GaAlO3 [R3c] was studied in r2SCAN, where its CBM effective mass equals 0.36 m₀.